Simulation summary

Task: estimate the r2SCAN+rVV10 result for polar orthorhombic (Pca21) HfO2 with Lu on 6.25% of the cation sites and compensating vacancies on 1.56% of the O sites ((111) film at +2% biaxial strain, one quasi-random Hf30Lu2O63 cell).
Answer: average Bader charge per Lu atom 2.21 e, average Bader charge per Hf atom 2.73 e and average Bader charge per O atom -1.37 e